First-principles data

HSE06 predicts that Br₂HgNa₂O (#63) has a computed band gap of 4.01 eV.